Simulation summary

## Zn3InScO6 in R3m
DFT-PBE results
remark: doubtful: it includes the strain energy of another functional's geometry
formation energy: -2.06 eV/atom

## Lu2PBi in R-3m
PBE+D3 results
formation energy: -1.19 eV/atom

## SnTiC2 in R-3m
DFT (LDA) results
formation energy: 0.52 eV/atom

## PbSiCSn in P3m1
DFT-r2SCAN results
formation energy: 0.48 eV/atom

## CuZnSn2O6 in R3
DFT-PBE results
formation energy: -1.29 eV/atom

## Ta5C3 in P63/mcm
DFT-r2SCAN results
formation energy: 0.06 eV/atom

## CsPbClBr2 in P4/mmm
DFT (LDA) results
formation energy: -1.56 eV/atom

## GeSb2S4 in I-4m2
RPBE results
remark: doubtful: it includes the strain energy of another functional's geometry
formation energy: -0.06 eV/atom

## HoMn4Co5Ga4 in I4/mcm
DFT-PBE results
formation energy: -0.15 eV/atom

## Ge2As2Te5 in P3m1, P3m1 configuration, 29% heteroatomic pairs
DFT-r2SCAN results
remark: doubtful: it includes the strain energy of another functional's geometry
formation energy: 0.00 eV/atom

## VMoSi4 in F222
MACE-MPA-0 (machine-learned potential) results
formation energy: -0.47 eV/atom

## Pb2SnTiS6 in Pmm2
DFT-r2SCAN results
remark: doubtful: it includes the strain energy of another functional's geometry
formation energy: -0.75 eV/atom

## InGa2P2As in P3m1
PET-MAD-S 1.6 (machine-learned potential) results
formation energy: -0.40 eV/atom

## Mg2SnSiO6 in R3
DFT-PBEsol results
formation energy: -2.46 eV/atom

## NbMnP in Pnma
SevenNet-l3i5 (machine-learned potential) results
formation energy: -0.84 eV/atom

## CrFeZnGa in P4mm
PBE+rVV10L results
formation energy: 0.08 eV/atom

## Sn2Ge7Pb3 in P3m1
DFT-PBE results
formation energy: 0.20 eV/atom

## Ge2SiN4 in Pm
DFT-PBEsol results
remark: doubtful
formation energy: -0.54 eV/atom

## ordered Ta0.5Nb0.5Se4 in P422
DFT-r2SCAN results
remark: doubtful: it includes the strain energy of another functional's geometry
formation energy: -0.57 eV/atom

## ZnSnCSe in I212121
PBE+D3 results
formation energy: 0.26 eV/atom

## rock-salt InSe in Fm-3m
DFT-PBEsol results
formation energy: -0.44 eV/atom
measured: InSe (phase not stated): formation enthalpy -28 kcal/mol, or -0.607 eV/atom (298 K)

## Ge3Si3N8 in P-6
DFT-PBE results
formation energy: -0.52 eV/atom

## Li2Nb2O3Te3 in R3
DFT-PBEsol results
formation energy: -1.27 eV/atom

## AgCuNiSn in F-43m
DFT-PBE results
formation energy: 0.07 eV/atom